Calculated properties

TaIr3 (Pm-3m), on the lattice of ZrIr3 by revPBE => near-Fermi-level density of states (DOS, window half-width ≈ 0.2 eV) 0.392 states/eV per atom, Fermi velocity averaged over the Fermi surface 5.676 10⁵ m/s, modulus of rigidity (Hill average) 179.0 GPa, polycrystalline Young's modulus (Hill) 435.4 GPa, second-order elastic constant C11 441.4 GPa, second-order elastic constant C12 163.0 GPa
WAsBr (P-6m2) by PBE+D3(BJ) => near-Fermi-level density of states (DOS, window half-width ≈ 0.2 eV) 0.738 states/eV per atom
Sn5C3Ge2 (P3m1) by SCAN => near-Fermi-level density of states (DOS, window half-width ≈ 0.2 eV) 0.209 states/eV per atom
V2HfCN2 (I4/mmm) by SCAN => near-Fermi-level density of states (DOS, window half-width ≈ 0.2 eV) 0.693 states/eV per atom